Simulation summary

compound; space group; system; theory; remark; result
IrAl; Pm-3m, no. 221; point defect V_Ir; PBEsol; the same calculation in r2SCAN missed its lab check on diffusion in compounds; migration barrier 4.54 eV
two-atom system of uncharged Fe and Lu in free space; -; lowest-energy state found, zero impact parameter, as a function of c.m. collision energy; scalar-relativistic r2SCAN; not checked against measurements; "distance of closest approach (at 1 eV) 1.673 Å; distance of closest approach (at 3 eV) 1.588 Å; distance of closest approach (at 10 eV) 1.424 Å; distance of closest approach (at 30 eV) 1.246 Å; distance of closest approach (at 100 eV) 1.028 Å; distance of closest approach (at 300 eV) 0.830 Å"
gaseous AlOCl⁺; -; doublet, cation of: chlorooxoaluminium; ωB97X-D3(BJ); -; "Hirshfeld charge on the Al atom 1.10 e; Hirshfeld charge on the O atom -0.14 e; Hirshfeld charge on the Cl atom 0.03 e; Hirshfeld spin population on the Al atom 0.07; Hirshfeld spin population on the O atom 0.93; Hirshfeld spin population on the Cl atom 0.00"
NEt3 adsorbed on amorphous Si3N4 with 4.3 NH2 and 4.3 NH per nm²; -; non-dissociative adsorption, θ = 0.86 nm⁻²; r2SCAN+rVV10; "one small patch, and a learned potential made the glass; the surface is metastable, as it has a lower form"; "deformation energy of the surface 0.03 eV; deformation energy of the adsorbate 0.04 eV; interaction energy of the deformed adsorbate and surface -0.74 eV; nonlocal dispersion term of the adsorption energy -0.38 eV"
fragmentation of adsorbed CH3CH into CH3 and CH adspecies on Si-terminated Mo5Si3(110); -; -; harmonic transition-state theory on optB88-vdW//rev-vdW-DF2; the same calculation in rev-vdW-DF2 missed its lab check on barriers; "log10 of the forward rate constant in s⁻¹ (200 °C) -4.0; log10 of the forward rate constant in s⁻¹ (300 °C) -1.0; log10 of the forward rate constant in s⁻¹ (400 °C) 1.1; log10 of the backward rate constant in s⁻¹ (300 °C, per site at unit coverages) -2.5"
HfO2 (polar orthorhombic Pca2₁) doped with Ca on 9.38% of the cation sublattice and charge-balanced by vacancies on 4.69% of O sites; -; 0 GPa, Hf29Ca3O61 quasirandom supercell, single configuration, single domain, 1-axis on the long axis, 3-axis on the polarization vector as defined from cubic fluorite; r2SCAN+rVV10; "not checked against measurements; the polar phase is strongly distorted; a more distorted form of the stress-free polar phase is lower"; "piezoelectric constant e33 -0.15 C/m²; piezoelectric constant e31 0.85 C/m²; piezoelectric constant e32 -1.06 C/m²; piezoelectric constant e15 0.43 C/m²; piezoelectric constant e24 0.60 C/m²"
adsorbate-free Pt(111); -; reaction Mo(CO)6 → Mo(CO)5* + CO* (dissociative adsorption), 1.07 nm² supercell; transition-state theory on RPBE//r2SCAN+rVV10; "r2SCAN+rVV10 missed its lab check on barriers; its electronic state is in doubt"; "log10 of the rate constant of crossing the barrier in s⁻¹ (from the adsorbed state, 100 °C) 11.7; log10 of the rate constant of crossing the barrier in s⁻¹ (from the adsorbed state, 200 °C) 12.0; log10 of the rate constant of crossing the barrier in s⁻¹ (from the adsorbed state, 300 °C) 12.1; log10 of the rate constant of crossing the barrier in s⁻¹ (from the adsorbed state, 400 °C) 12.2"
bare tungsten(110); -; "tricarbonyl(cycloheptatriene)molybdenum adsorbed on a full inhibitor layer of 3-hexyne (bound by hexyne → C6H9* + ½ H2; 3.4 per nm²), less one molecule per cell,, surface cell area 1.48 nm²"; transition-state theory on rev-vdW-DF2//r2SCAN+rVV10; "not checked against measurements; it binds more strongly between the inhibitors; with estimated vibrations"; log10 of the rate constant of molecular desorption in s⁻¹ (150 °C) 12.7
an O vacancy with added H near the interface of amorphous Al2O3 on amorphous In3GaZn2O8; -; 1.3 Å into the amorphous In3GaZn2O8 from interface 1; HISS; "one site in one model; one charge is only metastable; the glass itself may hold the carrier; the passivant doesn't stay bonded at the defect; includes a wider rearrangement of the stack; the same calculation in HSE06 missed its lab check"; transition level above valence band of amorphous In3GaZn2O8 (+3/+2) 3.91 eV
peroxide center from intrinsic hole trapping (q = +2) in amorphous indium-gallium-zinc oxide with a metal atom ratio of 3:1:2; -; on atoms within a few Å of an O site at the top of the valence band, originally bonded to Zn at 1.95 Å, Zn at 2.00 Å, In at 2.08 Å, Zn at 2.39 Å; r²SCAN; "a learned potential made the glass; not checked against measurements, and a related check on crystals missed; a single hole may be bound too weakly; one site in one model"; "transition level below conduction band (+2/+1) 0.51 eV; transition level above valence band (+2/+1) 0.47 eV"
loss of one Nb atom from Nb(SH) to give SH in the gas phase; -; -; ωB97M-V//ωB97X-D3(BJ); not checked against measurements; bond dissociation energy at 0 K 3.51 eV
CCO* → CO* + C* on Mo(110); -; -; optB88-vdW//rev-vdW-DF2; not checked against measurements; reaction energy (each species adsorbed separately) -0.30 eV
surface reaction RuCl(ads) + H(ads) → Ru(ads) + HCl(ads) on Ru(0001); -; -; optB88-vdW//rev-vdW-DF2; "the same calculation in rev-vdW-DF2 missed its lab check; probably too high; only an estimate, as no saddle converged"; activation barrier from the separately adsorbed reactants 1.91 eV
interstitial O in amorphous In-Ga-Zn oxide (In:Ga:Zn = 1:3:2); -; at a site where it rests at charge 0 as a peroxide ion, with O bonded to Zn at 1.98 Å, Zn at 2.07 Å, and O bonded to Ga at 1.85 Å, Ga at 2.13 Å; HSE06 (relaxed in HSE06); "a learned potential made the glass; not checked against measurements, and a related check on crystals missed; one site in one model; includes a lasting rearrangement of the glass"; "transition level below conduction band (0/-1) 0.98 eV; transition level below conduction band (-1/-2) 1.38 eV; transition level above valence band (0/-2) 1.82 eV; transition level above valence band (0/-1) 2.02 eV; transition level above valence band (-1/-2) 1.62 eV"
the gas-phase dissociative electron attachment e⁻ + BHBr → BBr⁻ + H; -; -; B2GP-PLYP-D3(BJ)//ωB97X-D3(BJ); not checked against measurements; thermochemical threshold energy at 0 K 2.64 eV
NH2 overlayer on θ-CuAl2(001) with Al termination; -; supercell area of 1.46 nm²; r2SCAN+rVV10//rev-vdW-DF2; "not checked against measurements; the surface itself rearranges"; "mean formation energy per adsorbate (8.2 per nm², against NH3(g) and H2(g)) -1.01 eV; mean formation energy per adsorbate (10.9 per nm², against NH3(g) and H2(g)) -0.91 eV"
monolayer MoS2 with an adsorbed Ru_5 cluster; -; most stable 3D or vertical isomer; r2SCAN+rVV10; -; "shortest Ru-Ru distance within the cluster 2.25 Å; shortest distance to a surface S atom 2.18 Å; net Bader charge on the cluster 0.91 e; net Hirshfeld spin moment on the cluster 5.2 μB; adhesion energy against the free cluster frozen in this shape (positive if bound) 6.83 eV"
SiF3 on α-cristobalite SiO2(101) with 4.9 single silanols per nm²; -; non-dissociative adsorption, θ = 0.61 nm⁻²; rev-vdW-DF2//r2SCAN+rVV10; "the same calculation in r2SCAN+rVV10 missed its lab check; at best metastable, as a reacted form is lower in r2SCAN+rVV10"; adsorption energy (negative if bound) -0.41 eV
hydrogenated amorphous silicon, with 10% H (modelled as H12Si108); -; one Ar atom, at one cell's bottleneck, in a ring of 12 Si atoms, centred 1.52 Å from the nearest atom of the undisturbed glass, closest contact Ar to H 2.39 Å; r2SCAN+rVV10; "a learned potential made the glass; bonds of the glass change"; "length of the hop over the barrier 8.0 Å; largest net move of an atom of the glass in the hop over the barrier 1.3 Å; barrier of that single hop from its shallower side (at coarser settings) 0.54 eV; barrier of that single hop from its deeper side (at coarser settings) 4.61 eV"
a free-standing (101) film of 5 cation layers cut from rutile (P42/mnm) TiO2; -; bare; one-shot HSE06 on r2SCAN+rVV10 orbitals and geometries; "not checked against measurements; these methods wrongly put other TiO2 phases below rutile"; energy relative to the bulk rutile (P42/mnm) phase 361.9 meV per cation
polar orthorhombic (Pca21) Hf0.5Zr0.5O2 with Si on 6.25% of the cation sites; -; (111)-oriented film, ε = -2% (biaxial), one Hf15Zr15Si2O64 special quasirandom structure, monodomain, x1 along the long cell axis, x3 along P referenced to fluorite; LDA; not checked against measurements; piezoelectric constant d33,f of a clamped film (along its normal) -8.46 pm/V
bare TiN(100); -; "reaction Ru(PhEt)(Et-chd) → Ru(PhEt)* + Et-chd* (Ru(PhEt)(Et-chd) = (1-ethyl-1,4-cyclohexadiene)(ethylbenzene)ruthenium) at a full inhibitor layer of ethanol (bound by EtOH → C2H5O* + ½ H2; 6.7 per nm²), 1.78 nm² cell"; r2SCAN+rVV10; "not checked against measurements; a surface atom is drawn up, over an unknown barrier; from a constrained structure, not a true saddle; its electronic state is in doubt"; activation barrier (from the adsorbed state) 6.34 eV
amorphous carbon-doped silicon oxide (SiCOH) with a methyl/Si molar ratio of two thirds (represented by Si27C18O45H54); -; reaction Si-CH3 + HF → Si-F + CH4 of one molecule with one Si-CH3 bond, scission of a representative 1.83 Å bond, with 3 O and 1 C around the attacked silicon and 3 H and 1 Si around the leaving carbon, whose other bonds lie 110°, 110° and 113° from it; r2SCAN+rVV10; "this method missed its lab check on reaction energies; the glass is a bond-switching model"; reaction energy (from the free gas and the empty glass, with the by-product removed to the gas, negative if favourable) -1.54 eV
two-atom system of uncharged Tc and Ag in free space; -; classical trajectories on the repulsive branch of the lowest potential curve found, at the stated c.m. energy; scalar-relativistic MP2; "not checked against measurements; less sure, as one determinant describes the pair poorly"; "momentum-transfer cross section (at 100 eV) 4.82 Å²; momentum-transfer cross section (at 300 eV) 3.11 Å²; momentum-transfer cross section (at 1000 eV) 1.82 Å²; momentum-transfer cross section (at 3000 eV) 0.995 Å²"